formula	space group	functional	result
Pd3Au3Ag	P63/m	PET-OMat-S (machine-learned potential)	G$_{Hill}$ 35.63 GPa; VRH Young's modulus 98.46 GPa; elastic stiffness constant C$_{11}$ 194.7 GPa; elastic stiffness constant C$_{12}$ 122.3 GPa; elastic stiffness constant C$_{13}$ 99.40 GPa; elastic stiffness constant C$_{33}$ 214.7 GPa
Ti$_5$Mn$_4$Cu	P4/mmm	PET-OMat-S (machine-learned potential)	G$_{Hill}$ 45.28 GPa; VRH Young's modulus 123.2 GPa; elastic stiffness constant C$_{11}$ 248.6 GPa; elastic stiffness constant C$_{12}$ 100.3 GPa; elastic stiffness constant C$_{13}$ 109.7 GPa; elastic stiffness constant C$_{33}$ 196.4 GPa
PdAu2Sn3	R-3c	SevenNet-l3i5 (machine-learned potential)	G$_{Hill}$ 17.21 GPa; VRH Young's modulus 47.99 GPa; elastic stiffness constant C$_{11}$ 95.98 GPa; elastic stiffness constant C$_{12}$ 68.94 GPa; elastic stiffness constant C$_{13}$ 61.95 GPa; elastic stiffness constant C$_{33}$ 105.9 GPa
Ba4Cu3AuAs4	Imm2	MACE-MPA-0 (machine-learned potential)	G$_{Hill}$ 32.02 GPa; VRH Young's modulus 78.71 GPa; highest phonon frequency at q = 0 for the cell used in the calculation 171.2 cm^-1; mixing energy relative to BaCuAs and BaAuAs in the P63/mmc structure 4.411 meV atom⁻¹; VRH Poisson's ratio 0.229; v$_L$ (polycrystal) 3.744 km/s
Sr$_6$Te$_3$S$_2$Se	C2	MACE-MPA-0 (machine-learned potential)	G$_{Hill}$ 23.58 GPa; VRH Young's modulus 58.12 GPa; highest phonon frequency at q = 0 for the cell used in the calculation 185.8 cm^-1; mixing energy relative to Sr$_6$S$_5$Se and Sr$_6$Te$_5$Se in the C2/m structure 32.23 meV atom⁻¹; VRH Poisson's ratio 0.233; v$_L$ (polycrystal) 3.944 km/s
Zr$_2$AuAg	I4/mmm	PET-MAD-S 1.6 (machine-learned potential)	G$_{Hill}$ 31.11 GPa; VRH Young's modulus 84.98 GPa; elastic stiffness constant C$_{11}$ 131.7 GPa; elastic stiffness constant C$_{12}$ 67.50 GPa; elastic stiffness constant C$_{13}$ 104.9 GPa; elastic stiffness constant C$_{33}$ 188.2 GPa
Ca$_3$Mg$_2$NbO$_6$	C2	SevenNet-0 (machine-learned potential)	G$_{Hill}$ 56.75 GPa; VRH Young's modulus 146.8 GPa; highest phonon frequency at q = 0 for the cell used in the calculation 471.9 cm^-1; mixing energy relative to Mg$_5$NbO$_6$ and Ca$_5$NbO$_6$ in the C2/m structure 40.82 meV atom⁻¹; VRH Poisson's ratio 0.294; v$_L$ (polycrystal) 6.881 km/s
TaNb$_3$Au$_2$	Imma	PET-MAD-S 1.6 (machine-learned potential)	G$_{Hill}$ 40.64 GPa; VRH Young's modulus 111.7 GPa; highest phonon frequency at q = 0 for the cell used in the calculation 189.3 cm^-1; mixing energy relative to Nb$_2$Au and Ta$_2$Au in the P4/nmm structure 1.184 meV atom⁻¹; VRH Poisson's ratio 0.374; v$_L$ (polycrystal) 3.911 km/s
TaNbP$_2$	Pc	DFT (PBEsol)	G$_{Hill}$ 120.0 GPa; VRH Young's modulus 302.6 GPa; VRH Poisson's ratio 0.260
Sr$_2$Ni$_2$As$_2$N	C2/m	PET-OMat-S (machine-learned potential)	G$_{Hill}$ 28.75 GPa; VRH Young's modulus 74.42 GPa; VRH Poisson's ratio 0.294; v$_L$ (polycrystal) 4.179 km/s; S-wave velocity of the polycrystalline material 2.256 km/s; Debye temperature from elastic wave velocities 280.1 K
Al$_2$B$_4$AsP$_3$Sb$_2$	Cm	HSE06 hybrid DFT	G$_{Hill}$ 80.94 GPa; VRH Young's modulus 194.6 GPa; mixing energy relative to AlB$_2$P$_2$Sb and AlB$_2$As$_2$Sb in the P3m1 structure -24.87 meV atom⁻¹; VRH Poisson's ratio 0.202; empirically predicted hardness H$_V$ 12.22 GPa; v$_L$ (polycrystal) 7.238 km/s
TaTi$_2$Mo$_5$	P4$_2$/mmc	MACE-MPA-0 (machine-learned potential)	G$_{Hill}$ 60.49 GPa; VRH Young's modulus 165.8 GPa; elastic stiffness constant C$_{11}$ 367.8 GPa; elastic stiffness constant C$_{12}$ 137.8 GPa; elastic stiffness constant C$_{13}$ 136.9 GPa; elastic stiffness constant C$_{33}$ 359.9 GPa
Hf$_2$Ti$_3$Si$_4$	P2$_1$/c	PET-OMat-S (machine-learned potential)	G$_{Hill}$ 101.2 GPa; VRH Young's modulus 247.1 GPa; VRH Poisson's ratio 0.221
SrNa$_2$SeS	C2/m	SevenNet-0 (machine-learned potential)	G$_{Hill}$ 17.35 GPa; VRH Young's modulus 44.00 GPa; highest phonon frequency at q = 0 for the cell used in the calculation 215.2 cm^-1; mixing energy relative to SrNa$_2$S$_2$ and SrNa$_2$Se$_2$ in the P$\bar{3}$m1 structure 5.413 meV atom⁻¹; VRH Poisson's ratio 0.268; v$_L$ (polycrystal) 4.245 km/s
Ba$_5$SrSO$_5$	Cm	SevenNet-0 (machine-learned potential)	G$_{Hill}$ 24.99 GPa; VRH Young's modulus 64.17 GPa; highest phonon frequency at q = 0 for the cell used in the calculation 339.4 cm^-1; mixing energy relative to Ba$_5$SrO$_6$ and Ba$_5$SrS$_6$ in the C2/m structure 54.39 meV atom⁻¹; VRH Poisson's ratio 0.284; v$_L$ (polycrystal) 3.957 km/s
Ga$_3$BN$_2$P$_2$	P3m1	PET-OMat-S (machine-learned potential)	G$_{Hill}$ 74.78 GPa; VRH Young's modulus 185.6 GPa; elastic stiffness constant C$_{11}$ 214.7 GPa; elastic stiffness constant C$_{12}$ 57.65 GPa; elastic stiffness constant C$_{13}$ 58.62 GPa; elastic stiffness constant C$_{33}$ 307.0 GPa